{"formula": "Mo", "case": "(111)-oriented film, approximately 8 Å thick, with Fe on the outermost Mo sites", "xc": "DFT (PBEsol)", "density of states N(E) averaged over approximately EF ± 0.2 eV [states/eV per atom]": 0.732, "spin polarization near the Fermi level [%]": -12.26, "largest atomic spin magnetic moment [μ_B]": 2.251}
{"formula": "TiMoN2(11-20) slab", "sg": "P-6m2", "case": "film 8.6 angstroms in thickness", "xc": "r2SCAN+rVV10", "density of states N(E) averaged over approximately EF ± 0.2 eV [states/eV per atom]": 0.512}
{"formula": "CuPbO2", "sg": "P4mm", "case": "2D form, 1L", "xc": "rev-vdW-DF2", "density of states N(E) averaged over approximately EF ± 0.2 eV [states/eV per atom]": 0.239}
{"formula": "beta-MoB(001) slab", "sg": "Cmcm", "case": "film 7.7 angstroms in thickness", "xc": "WC", "density of states N(E) averaged over approximately EF ± 0.2 eV [states/eV per atom]": 0.686}
{"formula": "hcp Hf(0001) slab", "case": "film 12.6 angstroms in thickness", "xc": "WC", "density of states N(E) averaged over approximately EF ± 0.2 eV [states/eV per atom]": 1.140}
{"formula": "InGaPSb", "sg": "P3m1", "xc": "revPBE+D3(BJ)", "density of states N(E) averaged over approximately EF ± 0.2 eV [states/eV per atom]": 0.156, "⟨vF⟩ [10⁵ m/s]": 3.363}
{"formula": "SrPd2Ge2(100) slab", "sg": "I4/mmm", "case": "film 6.5 angstroms in thickness", "xc": "WC", "density of states N(E) averaged over approximately EF ± 0.2 eV [states/eV per atom]": 0.492}
{"formula": "tetragonal WSi2(110) slab", "sg": "I4/mmm", "case": "film 11.3 angstroms in thickness", "xc": "DFT (PBEsol)", "density of states N(E) averaged over approximately EF ± 0.2 eV [states/eV per atom]": 0.474}